Formula & System & Theory & Remark & Direct MPE electron capture cross section at 300 K (initial charge -1) [cm²] \\
\hline
monoclinic hafnium dioxide & Rh atom occupying a Hf lattice site (Rh$_{Hf}$), net magnetization 0 μB (q = -1), 1 μB (q = -2) & r2SCAN + one-dimensional multiphonon theory with HSE06 coupling & the carrier changes its orbital on the way; from an extrapolated curve; such values missed their lab check badly, and real capture can be far faster & 3.9e-17 \\